Simulation summary

SnGe2C4Si (space group I-4) | HSE12 (remark: doubtful: it includes the strain energy of another functional's geometry) | energy of mixing from SnGe6Si and SnC6Si in the I-4 structure: -205.3 meV/atom